We ran GLLB-SC on ordered Sn0.5Ge0.5O2 in No. 65 (uniaxial strain ∥ [001]: +3%, transverse dimensions constant) and found that its theoretical electronic band gap is 1.91 eV.
We ran r2SCAN meta-GGA on AlIn in R-3m and found that its N(E) within ~0.2 eV of E_F is 0.410 states/eV per atom, its mean Fermi speed is 14.42 10⁵ m/s, its VRH shear modulus G is 4.93 GPa, its VRH Young's modulus is 14.35 GPa, its Hill-averaged Poisson ratio is 0.454 and its speed of sound (longitudinal, polycrystalline) is 3.260 km s⁻¹.
We ran DFT (PBE) on Sb2S2Te in No. 109 (remark: doubtful: it relaxed to a cell whose proportions differ from the given one's by over 8%) and found that its cell volume per atom is 37.5 Å3/atom.
We ran MEAM (force field) on Fe3Co3Ni2 in Pmmm and found that its cell volume per atom is 11.3 Å3/atom.